First-principles data

Within GGA-PBE, Zr5B4Cl (#156) is found to have an energy of formation of -0.85 eV per atom.

Within GGA-PBE, Ba3TiTe5 (P63/mcm) is found to have an energy of formation of -1.37 eV per atom.